According to PBEsol, LaO₂ [Amm2] has a calculated smallest direct gap of 3.044 eV.
At the HSE06 level, the (11-20) surface of HfTiPd4Al2 [P-6m2] (10.6 Å film) shows a work function of 4.4 eV.
At the rev-vdW-DF2+SOC level, IOPu [P4/nmm] (remark: doubtful) shows a density of states within about 0.2 eV of the Fermi level of 1.669 states/eV per atom.
According to HISS, a neutral zinc antisite on the silver site (14-fold site) in Ag₈ScZn₄ [C2/m] (supercell size: 26 atoms) has a density of states within about 0.4 eV of the Fermi level of 0.335 states/eV per atom.
At the r²SCAN level, a neutral indium vacancy (next to 2 Zn) in In₂Sr₂Zn [C2/m] (30-atom cell, chemical potentials of the pure elements) shows a formation energy of 1.4 eV.
According to r²SCAN, BaMoO₄(001) surface [P2₁/m] (22.4 Å slab) has a calculated band gap of 4.4 eV. Experiment gives bulk BaMoO4 (scheelite, I41/a) an optical gap of 4.5 eV (powder, ball-milled 5 h at 500 rpm, crystallite size 24 nm, UV-Vis absorption).
At the HISS level, TiP2O6F2 [P-3m1] shows a calculated band gap of 5.0 eV.
According to PBEsol, F₄NaV(001) surface [P2₁/c] (11.0 Å slab) has a magnetic moment of 0.3 μB per atom.
According to PBEsol, the (001) surface of Pt8PdCu2 [C2/m] (11.8 Å film) has a calculated band gap of 0.0 eV.
At the PBEsol level, matlockite-type BaFI(100) surface [P4/nmm] (11.5 Å slab) shows an electron affinity of 1.5 eV.
At the PBEsol+DMFT level, Ga₅Ir₆Ni [Immm] shows a largest lasting moment of a d shell in the paramagnet of 0.455 μB, a largest instantaneous moment of a d shell of 1.033 μB and a mass enhancement of the quasiparticles of 1.598.
According to PBEsol, a neutral tellurium antisite on the calcium site (site 1 of 2) in AgCa₂O₆Te [P1] (supercell size: 30 atoms) has a mean outward shift of the defect site's first shell of neighbours of -0.172 Å and a largest shift of a host atom of 0.588 Å.
At the HSE06 level, the (101) surface of Ta5Ga3 [I4/mcm] (11.3 Å film) shows a calculated band gap of 0.0 eV.
At the r²SCAN level, a tantalum substitutional on zirconium (7-fold site) in Ge₄Zr₅ [P6₃/mcm] (1/20 substitution) shows a lattice constant a of 8.302 Å, a lattice constant c of 5.698 Å, a mean distance from the doped site to its 7 nearest neighbours of 2.803 Å and a change in volume per atom of -0.924 %.
According to PBEsol, Sr2AsAt [R-3m] has a shear modulus (Hill average) of 17.31 GPa, a Young's modulus (Hill average) of 43.26 GPa, an elastic constant C11 of 57.11 GPa, an elastic constant C12 of 16.46 GPa, an elastic constant C13 of 17.86 GPa and an elastic constant C33 of 42.51 GPa.
According to r²SCAN, Ca₇Mg₂N₅S [P1] (middle impurity pair) (remark: doubtful: the reference from which the result counts may be unsound) has an interaction energy of the pair (negative for attraction) of 0.687 eV.
According to HSE06, Cs₂Ni₃S₄(110) surface [Fmmm] (5.0 Å slab) (remark: doubtful: the cells may differ in a second way, such as a distortion that only some of them made, so their differences needn't come from the stated change) has an electron affinity of 1.9 eV.
According to r²SCAN, a neutral magnesium interstitial in InMg₅Rh₄ [P4/mmm] (supercell size: 40 atoms) has a largest shift of a host atom of 1.109 Å.
At the HSE06 level, a calcium substitutional on palladium in L12 Pd₃Sn [Pm-3m] (1/24 substitution) shows a calculated gap between filled and empty levels of 0.000 eV.
According to PBEsol, ordered Mg₀.₄Zn₀.₆S₀.₂Se₀.₈(010) surface [Imm2] (8.1 Å slab) has an ionization energy of 5.9 eV.
According to PET-OMat-S (machine-learned potential), HfPd₂Pt [I4/mmm] has a shear modulus (Hill average) of 77.46 GPa, a Young's modulus (Hill average) of 204.0 GPa, an elastic constant C11 of 252.5 GPa, an elastic constant C12 of 164.9 GPa, an elastic constant C13 of 141.8 GPa and an elastic constant C33 of 268.4 GPa.
At the r²SCAN level, a neutral C vacancy (site 2 of 5) in Nb2Si3C5 [P3m1] (40-atom cell) shows a mean outward shift of the defect site's first shell of neighbours of -0.027 Å and a largest shift of a host atom of 0.240 Å.
According to PET-OMat-S (machine-learned potential), a scandium substitutional on lanthanum (next to 4 Ag, 6 La and 4 Zn) in AgLa₄Zn₃ [P4/mmm] (1/16 substitution) has a substitution energy of 0.1 eV.
At the r2SCAN+rVV10 level, a lead substitutional on indium in a sheet of ordered In₀.₅Ga₀.₅Se₀.₅Te₀.₅ (1/9 substitution) shows a calculated widest gap near the Fermi level of 0.479 eV and a calculated gap between filled and empty levels of 0.000 eV.
According to LDA, NiRb₂S₂ [Immm] (remark: doubtful: it includes the strain energy of another functional's geometry) has a formation energy of -0.9 eV per atom.
According to OFR2, Ta2Ir5RuSi4 [I4/mmm] has a volume of 14 Å³ per atom.
According to PBEsol, the (0001) surface of Zr3NO [R-3] (20.8 Å film) has a density of states within about 0.2 eV of the Fermi level of 0.555 states/eV per atom.
At the PBEsol level, a platinum substitutional on ruthenium (site 4 of 4) in ordered Ta₀.₇₅Nb₀.₂₅Ru [P4/mmm] (6.25% Pt doping) shows a density of states within about 0.4 eV of the Fermi level of 0.825 states/eV per atom.
At the rev-vdW-DF2 level, a film with its surfaces parallel to the (101) planes of Ag₄Ca₅Zn (~7 Å slab cut parallel to {510} of the cubic parent structure, with Li occupying the outermost Ag sites) shows a calculated band gap of 0.0 eV.
At the PBEsol level, Mo₅Ta₄Ti(110) surface [P4/mmm] (4.5 Å slab) shows a surface energy of 2.9 J/m².
According to r²SCAN, the (0001) surface of AmCl3 [P63/m] (8.2 Å film) has a largest spin moment on one atom of 6.110 μB.
According to r2SCAN+SOC, Mo₃Nb₂Ta [Cmm2] has a density of states within about 0.2 eV of the Fermi level of 0.673 states/eV per atom.